With HSE06+D3(BJ), we obtain for CCl₂F₃I [Cmce] (+2.4% uniaxial deformation along [001], cell otherwise fixed) a calculated smallest direct gap of 3.303 eV and a harmonic average of the effective mass of holes over crystal directions of 1.389 m₀.

With DFT-HSE06, we obtain for Na4Y2ScInS8 [C2/m] (+2% biaxial strain in the (100) plane) a calculated smallest direct gap of 2.161 eV and a median photon energy of the optical transitions of 6.758 eV.

With DFT-HSE06, we obtain for CaO₆SnTe [P312] (+3% uniaxial deformation along [11̄00], cell otherwise fixed) a calculated smallest direct gap of 4.599 eV, a harmonic average of the effective mass of holes over crystal directions of 3.721 m₀, an E_strained − E_unstrained of 8.655 meV atom⁻¹ and an applied uniaxial stress (σ > 0 for tension) of 7.214 GPa.

Calculations on chalcopyrite As₂CdSn (-1.5% (001) biaxial strain) with DFT-r2SCAN (remark: doubtful: the gap is so narrow that the bands may be crossed or inverted) yield a calculated smallest direct gap of 0.033 eV. As measured, unstrained As2CdSn (chalcopyrite, I-42d) has a band gap of 0.26 eV (298 K).

Calculations on BiIn₂O₈Sb [Immm] with SCAN0 yield a calculated smallest direct gap of 2.208 eV.

Calculations on Al₂Be₈CoIr [P4̄m2] (+1% uniaxial deformation along [100], cell otherwise fixed) with TASK yield a calculated smallest direct gap of 0.730 eV.

With HSE06+D3(BJ), we obtain for C17H22O5S [P1] (at 1.5 GPa) a calculated smallest direct gap of 4.604 eV.

Calculations on Sr4CdS5 [I4/m] with DFT-HSE06 yield a calculated smallest direct gap of 3.170 eV.

With HSE06+D3(BJ), we obtain for C₂₈H₂₂O₂S₄ [P2₁/c] (P = 4 GPa) a calculated smallest direct gap of 1.845 eV.

With DFT-r2SCAN, we obtain for chalcopyrite MgSiP2 [I-42d] (+1% uniaxial strain along [100]) a calculated smallest direct gap of 1.577 eV. In the lab, unstrained MgSiP2 (chalcopyrite, I-42d) shows a band gap of 2.03 eV.

Calculations on Ge₂SeTe [P2₁/m] with HSE06@PBE (remark: doubtful: the k-points may have missed a band edge, or a crossing of bands) yield a calculated smallest direct gap of 0.523 eV.

With rev-vdW-DF2, we obtain for H4ZnO2F2 [C2/m] a calculated smallest direct gap of 4.477 eV.

Calculations on BaLi4As2 [R-3m] with AM05+SOC yield a calculated smallest direct gap of 1.040 eV.

Calculations on Ba2TlNbO6 [Fm-3m] with DFT-HSE06 yield a calculated smallest direct gap of 4.077 eV and a relative energy vs. the I4/m polymorph of 2.71 meV atom⁻¹.

With B3PW91, we obtain for F₂O₂Pd [P1̄] a calculated smallest direct gap of 2.505 eV.

Calculations on O₃SnTi [I4/m] (keeping the PbTiO₃ lattice) with DFT-PBEsol yield a calculated smallest direct gap of 1.164 eV.

Calculations on Ag₂Ba₂O₂Te₂Zn [I4/mmm] with M08-HX yield a calculated smallest direct gap of 3.907 eV.

Calculations on AlO₃Sb [R3m] with DFT-PBEsol yield a calculated smallest direct gap of 2.931 eV.

With DFT-PBEsol, we obtain for Pd₂Si₂TiZr [R3m] (+0.8% (112̄0) biaxial strain) a calculated smallest direct gap of 1.151 eV.

Calculations on Pb₂SSnSrTe₃ [Pm] with B3LYP yield a calculated smallest direct gap of 1.778 eV.

With DFT-r2SCAN, we obtain for F₆GaSb [R3̄] a calculated smallest direct gap of 4.547 eV.

Calculations on AlGeLaN₂O₂ [P3m1] with DFT-HSE06 yield a calculated smallest direct gap of 2.356 eV.

With PBEsol+D3(BJ), we obtain for C₁₄H₁₆N₂O₆ [P1̄] a calculated smallest direct gap of 1.897 eV.

With DFT-r2SCAN, we obtain for Hg₂MgPbTe₄ [R3m] a calculated smallest direct gap of 0.468 eV.